Calculated properties

[r2SCAN on r2SCAN+rVV10 geometries] hydrogenated amorphous silicon, with 10% H (modelled as H12Si108), reaction Si-Si + NH3 → Si-NH2 + H-Si of one molecule with one Si-Si bond, at one 2.45 Å bond picked for a low product, with the attacked Si bonded to 1 H and 3 Si, and the leaving Si to 4 Si at angles of 109°, 119° and 122° to the bond (remark: the same calculation in r2SCAN+rVV10 missed its lab check on reaction energies; a learned potential made the glass; some cells of the glass have a lower form; the energy may include a settling of the glass): ΔrE relative to the infinitely separated molecule and glass, negative if exoergic = -1.45 eV
[r²SCAN] Ir (iridium) [Fm-3m], under uniaxial compression along [110], all other stress components relaxed: lateral strain ε_lat normal to the plane containing the load axis and [001] at 0.8% longitudinal compressive strain = 0.1 %, lateral strain ε_lat normal to the plane containing the load axis and [001] at 2% longitudinal compressive strain = 0.2 %, lateral strain ε_lat normal to the plane containing the load axis and [001] at 4% longitudinal compressive strain = 0.4 %, lateral strain ε_lat normal to the plane containing the load axis and [001] at 6% longitudinal compressive strain = 0.7 %, lateral strain ε_lat normal to the plane containing the load axis and [001] at 8% longitudinal compressive strain = 0.9 %, lateral strain ε_lat normal to the plane containing the load axis and [001] at 10% longitudinal compressive strain = 1.1 %
[r2SCAN+rVV10] wurtzite GaN with Zn on 8.33% of the cation sites and Hf on 8.33% of the cation sites, (0001) film at -2% biaxial strain, one quasi-random Ga40Zn4Hf4N48 cell: mass per unit volume = 6.770 g cm⁻³, ω_eff,⊥ of the polar phonons (⊥ c) = 562 1/cm, effective polar phonon frequency parallel to c = 511 1/cm
[PBEsol on rescaled r2SCAN geometries] Ru (ruthenium metal) [P63/mmc], vacancy-trapped bromine, Br coordinated by 12 Ru, vacancy formation energy included, Br from HBr releasing H2 (remark: not checked against measurements): energy of solution ΔE_sol (ZPE not included) = 4.14 eV, ΔE_sol (with r2SCAN ZPE correction) = 4.13 eV